Formula & Space group & Case & Theory & Remark & Result \\
\hline
bare NiAl(110) & - & surface Al atom (bonded to 6 Ni and 4 Al, and to N of the adsorbate; level with the adsorbate-free surface's top heavy atom; one of 2 alike) beside adsorbed atomic N, coverage 1.08 per nm² & RPBE ΔSCF on r2SCAN+rVV10 geometries & its lab check passed, but had no case like this; its calibration, in a metal, may not carry over; a bond of the surface opens & Al 2p3/2 core-electron binding energy (CEBE) from E$_{F}$ on a scale anchored to one measured line 72.93 eV \\
the gas-phase reaction AlCpI2 → AlCp + I2 & - & - & r2SCAN-D4//PBE0-D3(BJ) & not checked against measurements & ΔH$_{r}$(T = 298 K) 317.8 kJ/mol \\
Si–N hydrolysis (cluster: Si(NH$_{2}$)$_{3}$-NHSi(CH$_{3}$)$_{3}$, model for: SiCN, reagent and solvent: water) & - & associative mechanism, in pure water, 3 extra water molecules treated explicitly & ωB97M-V/C-PCM//B3LYP-D4 & this method missed its lab check & ΔG(separated reactants → adduct IM3) at 25 °C 28.4 kJ/mol; ΔG$_{TS4}$ relative to the sum of the isolated reactants (Si-N scission, T = 25 °C) 34.8 kJ/mol; ΔG of the product complex vs. separated reactants (25 °C) -19.0 kJ/mol \\
amorphous 4:1:1 indium-gallium-zinc oxide & - & Zn atom (bonded to 3 O at 1.82 to 1.94 Å), no defects, quench #2 & LAK on r2SCAN geometries & such values missed their lab check; a learned potential made the glass & ⁶⁷Zn C_Q 57.5 MHz \\
TiSi & Pnma & randomly placed Ti vacancies, 6.2 per 100 lattice sites, or 12% of the Ti sites & PBEsol & - & minimum Ti–Ti nearest-neighbor distance 3.05 Å; closest Ti···Si contact 2.46 Å; minimum Si–Si nearest-neighbor distance 2.29 Å \\
prereaction complex for Si(CH$_{3}$)$_{3}$(OCH$_{3}$)(g) + SiF(OSiH$_{3}$)$_{3}$(g) → SiF(CH$_{3}$)$_{3}$(g) + Si(OCH$_{3}$)(OSiH$_{3}$)$_{3}$(g) & - & singlet; second reactant: a molecular model of a fluoride; surface modeled: silica & ωB97M-V//ωB97X-D3(BJ) & not checked against measurements & enthalpy change from the free reactants at 298 K -32.3 kJ/mol \\
amorphous 2:1:1 indium-gallium-zinc oxide & - & O atom (bonded to 2 In and 1 Ga; 3.24 Å from the defect) at an O vacancy (charge 0; the missing O was bonded to 1 In, 1 Ga and 1 Zn; nearest metals Ga at 1.4 Å, In at 1.8 Å, Zn at 2.0 Å, In at 3.6 Å and In at 3.8 Å) & LAK on r2SCAN geometries & such values missed their lab check; a learned potential made the glass & ¹⁷O QCC (C_Q) 4.47 MHz \\
isolated neutral Mg–Bi atom pair & - & lowest-lying state found, measured from the free-atom dissociation limit & scalar-relativistic r2SCAN & not checked against measurements; lacks spin-orbit coupling, which matters here & interaction energy at a separation of 1 Å 132.0 eV; interaction energy at a separation of 1.1 Å 85.98 eV; interaction energy at a separation of 1.2 Å 57.35 eV; interaction energy at a separation of 1.3 Å 39.11 eV; interaction energy at a separation of 1.4 Å 27.17 eV; interaction energy at a separation of 1.5 Å 18.99 eV \\